First-principles data

crystal, space group, system, theory, computed band gap [eV], observed
monoclinic Ca7Cu16ZnS16, C2, -, r2SCANh, 1.68, -
tetragonal In2SnTe, I-42d, start: r²SCAN, GW (G0W0 from r2SCAN), 0.23, -
rhombohedral CaHgO2, R-3m, -, HSEsol, 3.74, -
tetragonal Ag3CuS2, I41/a, -, HSE06, 1.96, "Ag3CuS2 (jalpaite, I41/amd): band gap = 1.05 eV (298 K, direct)"
monoclinic Ga4SnS7, Pc, -, HSE06, 3.32, band gap = 3.1 eV (monoclinic)
monoclinic Al2Te3, Cc, -, HSE06, 2.08, Al2Te3 (phase not stated): band gap = 2.4 eV
tetragonal Zn3BeSe4, I-42m, -, LDA, 1.88, -
monoclinic Be8Si8Sb15N, C2, -, HSEsol, 0.52, -
Cu2BeSnTe4, I-42m, -, HSE06, 0.31, -
orthorhombic ZnIn2SnO6, Ibca, -, DD-RSH-CAM with spin-orbit coupling, 3.98, -
tetragonal BaAg4As2, P42/mnm, -, r2SCAN, 0.00, -
triclinic Sn24Ge7O36(CO4), P1, -, r2SCANh, 2.42, -